DFT results

Calculations on a Ti atom (in Cl3Ti; bonded to 3 Cl, and to 2 O of the surface) of reacted TiCl4 (split into Cl3Ti (on Al and O) and Cl (on Al)) on clean amorphous Al2O3 surface (surface coverage 0.90 nm⁻²) with r2SCAN+rVV10 (remark: one small patch, and a learned potential made the glass; other products may be lower) yield a shortest Ti–Cl bond of 2.17 angstrom, a longest Ti–Cl bond length of 2.43 angstrom, a minimum adsorbate–substrate bond length d(Ti–O) of 1.84 angstrom, a max. Ti-O bond length (adsorbate-substrate) of 1.99 angstrom and a vertical position with respect to the top non-H surface atom prior to adsorption of 1.3 angstrom.
With r2SCAN+rVV10, we obtain for a Ti atom (bonded to 4 Cl, and to 2 N of the surface) of intact adsorbed TiCl4 on pristine AlN(10-10) (surface coverage 1.08 nm⁻²) (remark: partly dissociated, with a bond stretched by over 18%) a shortest Ti–Cl bond of 2.57 angstrom, a longest Ti–Cl bond length of 2.62 angstrom, a Ti–N(surf) bond length of 1.94 angstrom and a vertical position with respect to the top non-H surface atom prior to adsorption of 1.4 angstrom.